{"compound": "SnTi4SiN2", "space_group": "P-6m2", "method": "DFT (LDA)", "N(E) within ~0.4 eV of EF [states/eV per atom]": 0.575}
{"compound": "Cu4La2MgSi3", "space_group": "C222", "system": "Zn incorporated on the Si sublattice (Zn_Si) (5-fold site), 1 in 9", "method": "DFT (LDA)", "N(E) within ~0.4 eV of EF [states/eV per atom]": 0.475}